DFT results

DFT (PBEsol) gives cubic Li8Se3O (Pm-3m) (remark: doubtful: the cell and its end members may not have kept one structure) a ΔH_mix relative to Li2O (Fm-3m) and Li2Se (Fm-3m) of 112.0 meV per atom.